Calculated properties

Formula	Space group	System	Functional	Result
Ag2CaO4V	#2	-	r²SCAN+U	density ρ 5.63 g/cm³; energy relative to competing phases 24 meV/atom; density of states at the Fermi energy 0.04 per eV per atom
C2NiPa2	#139	-	r2SCAN meta-GGA	density ρ 11.79 g/cm³; energy relative to competing phases -47 meV/atom; E_coh per atom 7.08 eV/atom; density of states at the Fermi energy 0.46 per eV per atom
LiMnTe2	#156	-	r2SCAN meta-GGA	density ρ 4.32 g/cm³; energy relative to competing phases 175 meV/atom; E_coh per atom 2.91 eV/atom; density of states at the Fermi energy 0.46 per eV per atom
Se5Y2Zn2	#139	-	r²SCAN+rVV10	density ρ 4.98 g/cm³; energy relative to competing phases 264 meV/atom; E_coh per atom 4.16 eV/atom
NiO6SbSc2	#146	-	r²SCAN+U+rVV10	density ρ 4.97 g/cm³
AsAuO3	#52	-	r2SCAN meta-GGA	density ρ 5.31 g/cm³; energy relative to competing phases 128 meV/atom; E_coh per atom 3.72 eV/atom
GeSiTe3	P-31m	no spin	r²SCAN+rVV10	density ρ 5.54 g/cm³; E_coh per atom 3.34 eV/atom; density of states at the Fermi energy 0.462 per eV per atom
S4W	#2	-	r²SCAN+rVV10	density ρ 5.12 g/cm³; energy relative to competing phases 135 meV/atom; E_coh per atom 4.56 eV/atom
B3Zr5	#140	-	r2SCAN meta-GGA	density ρ 6.41 g/cm³; energy relative to competing phases 233 meV/atom; E_coh per atom 6.24 eV/atom; density of states at the Fermi energy 0.78 per eV per atom
Au2NiO4Zr	#12	-	r²SCAN+U	density ρ 9.36 g/cm³; energy relative to competing phases 111 meV/atom
CaS4W	#88	-	r2SCAN meta-GGA	density ρ 3.99 g/cm³; E_coh per atom 4.71 eV/atom
BNi2Pd6	#225	-	r2SCAN meta-GGA	density ρ 10.30 g/cm³; E_coh per atom 4.50 eV/atom